DFT results

Within DFT (r2SCAN), the hydrogen-vacancy pair (H_{i}–V_{O}) in bixbyite Y2O3 (q = -1) (remark: leaves out electrons in basins with no nucleus) is found to have a Bader effective charge of an individual Y atom at a distance of 1.2 Å from the defect center of 2.05 e, an average Bader charge of 2 O atoms 1.8 Å from the defect center of -1.47 e, a Bader effective charge of an individual Y atom at a distance of 2.8 Å from the defect center of 1.84 e, a Bader effective charge of an individual Y atom at a distance of 2.9 Å from the defect center of 2.05 e, a Bader effective charge of an individual Y atom at a distance of 3.1 Å from the defect center of 2.19 e and an average Bader charge of 2 O atoms 3.2 Å from the defect center of -1.45 e.

Within r²SCAN+rVV10, one yttrium atom on free-standing monolayer 1H-WS2 with a vacancy of one tungsten and three of its sulfur neighbours (cut from the upper face) (at the site where it settles coming from above) is found to have a Bader effective charge of Y, positive for electron loss of 1.70 e, a Hirshfeld atomic spin moment, Y of 0.09 Bohr magnetons, a M_tot of 1 Bohr magnetons, a shortest yttrium–sulfur distance of 2.54 Å and a shortest yttrium–tungsten distance of 3.03 Å.